Computed values

Crystal  Space group  experiment  Method  Result
ZrIn₂ZnN₄  I4̄  -  DFT-PBEsol  electron effective mass 0.40 electron masses
α-calcium difluoride  -  band gap = 12.1 eV  RS-DDH  calculated band gap 12.20 eV